According to CCSD(T)//ωB97X-D3(BJ), the electron-induced dipolar dissociation of gaseous SiF3(NH2) into SiF3⁺ and NH2⁻ (remark: not checked against measurements) has a thermochemical onset at 0 K of 13.47 eV.